With harmonic transition-state theory on r2SCAN+rVV10//rev-vdW-DF2, we obtain for the elementary step NH3* → NH2* + H* on C2H5-covered Ru(10-15) with 5.9 preadsorbed C2H5 per nm² (in-plane cell area 1.35 nm²) (remark: the same calculation in rev-vdW-DF2 missed its lab check on clean surfaces' barriers; the layer rearranges into a lower form than its reference; the layer has a lower arrangement that the search missed; the layer rearranges into a higher form than its reference, and a lower one may exist; the search may have missed a lower arrangement of the layer) a common logarithm of the rate constant of the back reaction in s⁻¹ per site, at 300 °C and unit coverages of 1.3. With harmonic transition-state theory on rev-vdW-DF2, we obtain for Al(CH3)3* + CuI* -> Al(CH3)3I* + Cu* on Al-terminated θ-CuAl2 (001) (remark: this method missed its lab check on barriers; the surface itself rearranges; only an estimate, as no saddle converged; further bonds break past the saddle) a common logarithm of the rate constant of the back reaction in s⁻¹ per site, at 300 °C and unit coverages of 9.8. Calculations on splitting of chemisorbed CH3C(C)CH3 into adsorbed CH3C(C)CH2 and a hydrogen adatom on Si-terminated TaSi2(10-12) with harmonic transition-state theory on optB88-vdW//rev-vdW-DF2 (remark: the same calculation in rev-vdW-DF2 missed its lab check on barriers; the surface itself rearranges) yield a common logarithm of the rate constant of the back reaction in s⁻¹ per site, at 300 °C and unit coverages of 5.4. With harmonic transition-state theory on optB88-vdW//rev-vdW-DF2, we obtain for the reaction Al(CH3)3* + MoF6* → Al(CH3)3F* + MoF5* on Mo(321) (remark: the same calculation in rev-vdW-DF2 missed its lab check on barriers; a bond is so stretched that an adsorbate may be little more than its pieces; only an estimate, as no saddle converged; a reactant or product has no intact minimum) a common logarithm of the rate constant of the back reaction in s⁻¹ per site, at 300 °C and unit coverages of -1.8. With harmonic transition-state theory on rev-vdW-DF2, we obtain for the reaction TaBr* + H* → Ta* + HBr* on Al-terminated Al3Ta(110) (remark: this method missed its lab check on barriers) a common logarithm of the rate constant of the back reaction in s⁻¹ per site, at 300 °C and unit coverages of 12.3. Calculations on the reaction Mo((CH3)3CN)* → MoN* + CH3C(CH3)CH3* on Mo/N-terminated β-Mo2N(001) with harmonic transition-state theory on r2SCAN+rVV10//rev-vdW-DF2 (remark: the same calculation in rev-vdW-DF2 missed its lab check on barriers; the barrier may be too low, as DFT didn't follow the whole path) yield a common logarithm of the rate constant of the back reaction in s⁻¹ per site, at 300 °C and unit coverages of -1.5. Calculations on the reaction CHC* → C2* + H* on Co/Si-terminated CoSi(100) precovered with 13.7 Si per nm² (1.17 nm² cell) with harmonic transition-state theory on rev-vdW-DF2 (remark: this method missed its lab check on clean surfaces' barriers; the surface itself rearranges; the layer rearranges into a higher form than its reference, and a lower one may exist) yield a common logarithm of the rate constant of the back reaction in s⁻¹ per site, at 300 °C and unit coverages of 2.0. With harmonic transition-state theory on optB88-vdW//rev-vdW-DF2, we obtain for Si2H6(ads) → 2 SiH3(ads) on Rh(111) with 6.0 preadsorbed Cl atoms per nm² (in-plane cell area 1.01 nm²) (remark: the same calculation in rev-vdW-DF2 missed its lab check on clean surfaces' barriers; a bond is so stretched that an adsorbate may be little more than its pieces; an adsorbed state may be short-lived; the path may rise further; only an estimate, as no saddle converged; further bonds break past the saddle) a common logarithm of the rate constant of the back reaction in s⁻¹ per site, at 300 °C and unit coverages of -11.8.